We ran r2SCAN on an isolated Ti solute atom in scandium hafnium nitride (ScHf2N2) (Immm) and found that its heat of solution of Ti is -0.21 eV, its heat of solution of Ti at saturation is 0.02 eV and its change of volume by one atom of Ti is -3.4 Å³.

When an isolated Ti solute atom in hafnium silicide (Hf5Si4) (P4_12_12) is calculated with r2SCAN, the heat of solution of Ti is -0.88 eV, the heat of solution of Ti at saturation is 0.09 eV and the change of volume by one atom of Ti is -4.9 Å³.

When an isolated Ti solute atom in intermetallic FeIr2 (Immm) is calculated with r2SCAN, the heat of solution of Ti is -2.14 eV, the heat of solution of Ti at saturation is 0.94 eV and the change of volume by one atom of Ti is 1.1 Å³.